First-principles data

formula	space group	case	method	remark	result
bixbyite In2O3	No. 206	vanadium atom occupying an In lattice site, ground-state structure at each charge state q	DD-r²SCAN	the supercell may bias an open shell's anisotropy; not checked against measurements	P_min (q = +1, EF at VBM), lowest principal value of the elastic dipole tensor Pij (P > 0 for expansion) -10.9 eV; intermediate principal component of the defect elastic dipole in charge state +1, Fermi energy at the valence-band maximum, positive for a defect that expands the host -10.3 eV; most positive principal value of the elastic dipole tensor for charge state +1, Fermi level pinned at the VBM (positive for an expansive defect) -8.6 eV
InGaZnO4	P2/m	F on O's site next to N on O's site, with its cations ordered, in its lowest form at each charge	DD-r²SCAN	the pair may not be bound; the supercell may bias an open shell's anisotropy; not checked against measurements	P_min (q = +3, EF at VBM), lowest principal value of the elastic dipole tensor Pij (P > 0 for expansion) 9.2 eV; intermediate principal component of the defect elastic dipole in charge state +3, Fermi energy at the valence-band maximum, positive for a defect that expands the host 15.9 eV; most positive principal value of the elastic dipole tensor for charge state +3, Fermi level pinned at the VBM (positive for an expansive defect) 31.4 eV
diamond cubic Si	Fd-3m	Cd on Si's site, in its lowest form at each charge	DD-r²SCAN	the spin is unsure	P_min (q = 0), lowest principal value of the elastic dipole tensor Pij (P > 0 for expansion) 3.6 eV; P2 (q = 0), elastic dipole tensor eigenvalue with P1 ≤ P2 ≤ P3 (positive for expansion) 3.6 eV; largest principal value of the elastic dipole tensor in charge state 0 (positive for lattice expansion) 11.7 eV
monoclinic O2Zr	No. 14	Nb atom occupying a Zr lattice site, ground-state structure at each charge state q	HSE06 hybrid DFT	the supercell may bias an open shell's anisotropy; not checked against measurements	P_min (q = -1, EF at VBM), lowest principal value of the elastic dipole tensor Pij (P > 0 for expansion) -2.2 eV; intermediate principal component of the defect elastic dipole in charge state -1, Fermi energy at the valence-band maximum, positive for a defect that expands the host 0.0 eV; most positive principal value of the elastic dipole tensor for charge state -1, Fermi level pinned at the VBM (positive for an expansive defect) 4.2 eV
3C-CSi	-	Mg atom occupying a Si lattice site, ground-state structure at each charge state q	r2SCAN meta-GGA	not checked against measurements	P_min (q = -1, EF at VBM), lowest principal value of the elastic dipole tensor Pij (P > 0 for expansion) 6.4 eV; intermediate principal component of the defect elastic dipole in charge state -1, Fermi energy at the valence-band maximum, positive for a defect that expands the host 13.0 eV; most positive principal value of the elastic dipole tensor for charge state -1, Fermi level pinned at the VBM (positive for an expansive defect) 13.0 eV
HfO2	No. 29	F atom occupying an O lattice site, ground-state structure at each charge state q	r2SCAN meta-GGA	not checked against measurements	P_min (q = +1, EF at VBM), lowest principal value of the elastic dipole tensor Pij (P > 0 for expansion) -3.1 eV; intermediate principal component of the defect elastic dipole in charge state +1, Fermi energy at the valence-band maximum, positive for a defect that expands the host 1.4 eV; most positive principal value of the elastic dipole tensor for charge state +1, Fermi level pinned at the VBM (positive for an expansive defect) 3.1 eV
zinc blende Si0.5Ge0.5	No. 216	H interstitial, ordered alloy, ground-state structure in each charge state	HSE06 hybrid DFT	not checked against measurements	P_min (q = -1, EF at VBM), lowest principal value of the elastic dipole tensor Pij (P > 0 for expansion) -0.4 eV; intermediate principal component of the defect elastic dipole in charge state -1, Fermi energy at the valence-band maximum, positive for a defect that expands the host 1.4 eV; most positive principal value of the elastic dipole tensor for charge state -1, Fermi level pinned at the VBM (positive for an expansive defect) 1.4 eV
rock salt MgO	-	Ga interstitial, lowest-energy state along the hop path	DFT (PBEsol)	a rival form or path lies close; not checked against measurements	P_min (q = +1, EF at VBM), lowest principal value of the elastic dipole tensor Pij (P > 0 for expansion) 25.5 eV; intermediate principal component of the defect elastic dipole in charge state +1, Fermi energy at the valence-band maximum, positive for a defect that expands the host 25.5 eV; most positive principal value of the elastic dipole tensor for charge state +1, Fermi level pinned at the VBM (positive for an expansive defect) 37.2 eV